First-principles data

## ZnGaSn2 (space group P4/mmm)
r2SCAN results
interband ε2 (3 eV): 6.4
interband ε2 (5 eV): 1.3

## Au6GaGe (space group P-1)
r2SCAN results
states at Fermi level with spin-orbit coupling: 0.33 per eV per atom

## ScPd5Al2 (space group I4/mmm)
r2SCAN results
unscreened plasma energy of free electrons: 4.01 eV
least unscreened plasma energy over polarisations: 3.26 eV
sunlight absorbed by an opaque piece: 44 %
daylight through a 10 nm film: 20 %
width of hyperbolic range: 0.00 eV
mean interband ε2 from 800 to 2500 nm: 31

## ZrWO4 (space group I41/amd)
HSE06 results
theoretical least direct gap: 2.96 eV

## FeSe3O9 (space group Cc)
r2SCAN+U shifted to the HSE06 gap results
refractive index at long wavelengths: 1.90
electronic permittivity: 3.59
refractive index at 589 nm: 2.12
birefringence at long wavelengths: 0.071
birefringence at 589 nm: 0.315
onset of direct absorption at 1 per μm: 2.14 eV

## Ac4Al3VO12 (space group Im-3m)
r2SCAN+U results
effective density of valence states at 300 K: 1.4e+21 per cm³
distance to the next valence band of its spin: 0.00 eV
distance to the valence top of the other spin: 1.74 eV

## CsEuVS4 (space group P21/m)
r2SCAN+rVV10 results
energy of formation: -1.63 eV/atom

## iron disilicide (space group C2/m)
r2SCAN results
interband ε2 (0.5 eV): 9.4
interband ε2 (0.75 eV): 4.7
interband ε2 (1 eV): 3.4
interband ε2 (1.25 eV): 2.4
interband ε2 (1.5 eV): 3.5
interband ε2 (2 eV): 11

## CaY15O24 (space group C2)
r2SCAN results
states at the Fermi level per eV per atom of its element (Ca 3d): 0.031
states at the Fermi level per eV per atom of its element (Y 4d): 0.020
states at the Fermi level per eV per atom of its element (O 2p): 0.55

## Rb6V3Br14 (space group P3)
r2SCAN+U+rVV10 results
magnetisation: 0.10 T

## NbW2Te2Se4 (space group P3m1)
r2SCAN+rVV10 results
net moment: 0.09 μB/atom

## BaTi2As2 (space group I4/mmm)
r2SCAN results
states at the Fermi level per eV per atom of its element (Ba 5d): 0.39
states at the Fermi level per eV per atom of its element (Ti 3d): 1.59
states at the Fermi level per eV per atom of its element (As 4s): 0.009
states at the Fermi level per eV per atom of its element (As 4p): 0.11